{"formula": "clean Cu(111) surface", "case": "N atom (in C6H18N3Sn; bonded to 2 C and Sn, and to Cu of the surface) of reacted Sn(NMe2)4 (split into C6H18N3Sn (on Cu) and C2H6N (on Cu)), coverage 0.67 per nm²", "xc": "RPBE ΔSCF on r²SCAN+rVV10 geometries", "remark": "not checked against measurements; other products may be lower", "N 1s BE shift vs. N bonded to 2 C and Sn in Sn(NMe2)4(g) (WF of adsorbate-free surface added) [eV]": -0.75}
{"formula": "c-boron nitride", "case": "silicon–sulfur complex (Si_B–S_N), charge 0, atom: N with 2 B at 1.42 Å and 1 Si at 1.64 Å, 1.6 Å from the defect", "xc": "HSE06 ΔSCF on r²SCAN geometries", "remark": "such values missed their lab check", "ΔBE(N 1s) vs. defect-free bulk [eV]": -2.93}
{"formula": "HfO2(-111) (monoclinic, hydroxylated, 2.3 terminal OH nm⁻² + 2.3 bridging OH nm⁻²)", "case": "N atom (in C9H17HfN2O3; bonded to 2 C and Hf, and to Hf of the surface; one of 2 alike) of the adsorbed product of the step O-Hf(C5H5)(NMe2)2* + O3 → O-Hf(NMe2)2(C5H5O3)* (earlier: HfCp(NMe2)3 binds at O-H and loses NMe2 as HNMe2), coverage 0.76 per nm²", "xc": "PBEsol ΔSCF on r²SCAN+rVV10 geometries", "remark": "not checked against measurements; the product may have lower forms", "core-level N 1s binding-energy shift relative to N bonded to 2 C and Hf in gaseous HfCp(NMe2)3, a mean over 3 such atoms [eV]": 0.11}
{"formula": "wurtzite gallium nitride", "sg": "P63mc, hexagonal", "case": "lithium–fluorine complex (Li_Ga–F_N), charge 0, atom: N with 3 Ga at 1.88 to 1.90 Å and 1 Li at 1.97 Å, 2.0 Å from the defect", "xc": "HSE06 ΔSCF on r²SCAN geometries", "remark": "such values missed their lab check", "ΔBE(N 1s) vs. defect-free bulk [eV]": -1.08}
{"formula": "wurtzite AlN", "sg": "P63mc", "case": "Hf on Al's site next to interstitial H, charge 0, atom: N with 3 Al at 1.86 to 1.92 Å and 1 Hf at 2.04 Å, 2.0 Å from the defect", "xc": "r²SCAN ΔSCF", "remark": "such values missed their lab check", "ΔBE(N 1s) vs. defect-free bulk [eV]": -0.21, "initial-state N 1s binding-energy shift with respect to the pristine crystal [eV]": -0.03, "final-state contribution to the N 1s core-level shift relative to the perfect crystal [eV]": -0.18}
{"formula": "HfO2 on (0001)-oriented GaN", "case": "N atom (bonded to 3 Ga at 1.85 to 1.86 Å; 0.0 Å from the defect's centre; 1.1 Å into the GaN from the interface at the N face (000-1) of GaN) at an N dangling bond (backed by three Ga) (charge -1; 1.1 Å into the GaN from the interface at the N face (000-1) of GaN) in a stack", "xc": "PBEsol ΔSCF on HSE06 geometries", "remark": "atoms' shifts narrowly missed their lab check; one small model of the interface", "E_B(N 1s, with defect) − E_B(N 1s, same atom without defect) [eV]": -1.89, "contribution of initial-state effects to the nitrogen 1s XPS shift compared with the same atom without the defect [eV]": -1.40, "final-state term of ΔE_B(N 1s) relative to the same atom in the defect-free model [eV]": -0.49}
{"formula": "bare TiN(100)", "case": "N atom (in C4H12HfN2; bonded to 2 C and Hf) of the adsorbed product of the step Hf(NMe2)3* → Hf(NMe2)2* + NMe2* (earlier: Hf(NMe2)4 dissociates at its bond to NMe2), coverage 0.86 per nm²", "xc": "RPBE ΔSCF on r²SCAN+rVV10 geometries", "remark": "not checked against measurements; the program warned about the relaxation's electronic state; the product may have lower forms; the hole is probably overscreened in this small cell", "BE(N 1s) + Φ(adsorbate-free surface) − BE(N 1s, N bonded to 2 C and Hf in Hf(NMe2)4 gas) [eV]": -1.80}
{"formula": "clean (010) surface of β-Ga2O3", "case": "N atom (bonded to 2 C and Hf, and to Ga of the surface; N-C 1.49 to 1.50 Å, N-Hf 2.22 Å, N-surface Ga 2.02 Å) of intact adsorbed Hf(NMe2)4, coverage 0.73 per nm²", "xc": "HSE06 ΔSCF on r²SCAN+rVV10 geometries", "remark": "not checked against measurements; the surface is metastable, as it has a lower form; partly dissociated, with a bond stretched by over 18%; a bond of the surface opens", "N 1s core-level shift with respect to N bound to 2 C and Hf in gas-phase Hf(NMe2)4 [eV]": 1.94}